{"compound": "V_O + N near the interface of a-Al2O3 on a-InGa3Zn2O8", "system": "1.2 Å deep in a-Al2O3, measured from interface 1", "method": "HISS", "remark": "one site in one model; includes a wider rearrangement of the stack; the same calculation in HSE06 missed its lab check", "E(+3/+2) − E_V, with E_V of amorphous InGa3Zn2O8 [eV]": 1.75}
{"compound": "V_O + H near the interface of a-HfO2 on a-InGa3Zn2O8", "system": "1.4 Å deep in a-InGa3Zn2O8, measured from interface 1", "method": "TASK", "remark": "one site in one model; a metastable level in HSE06; the passivant doesn't stay bonded at the defect; includes a wider rearrangement of the stack; the same calculation in HSE06 missed its lab check", "E(+2/+1) − E_V, with E_V of amorphous InGa3Zn2O8 [eV]": 1.64}